Simulation summary

Th2PtSi3 (Imm2, No. 44) by isotropic Eliashberg theory in PBEsol → superconducting transition temperature from isotropic Eliashberg theory 0.0 K
LiBa2Cd (Fm-3m, No. 225) by isotropic Eliashberg theory in PBEsol → superconducting transition temperature from isotropic Eliashberg theory 0.6 K
L12 AgAu3 (Pm-3m, No. 221) by isotropic Eliashberg theory in PBEsol → superconducting transition temperature from isotropic Eliashberg theory 0.0 K